DFT results

compound, space group, functional, result
FePbF6 (iron lead fluoride), Fm-3m, r2SCAN+rVV10, DOS near EF (about ±0.2 eV) 0.100 states/eV per atom; spin polarization ratio near the Fermi energy -56.46 %; largest local magnetic moment (spin contribution) 3.968 Bohr magnetons
LaRuNi, Imma, r2SCAN meta-GGA, DOS near EF (about ±0.2 eV) 0.727 states/eV per atom; orientationally averaged unscreened plasma frequency 3.757 eV; ρ0λ averaged over transport directions 13.03 10⁻¹⁶ Ω m²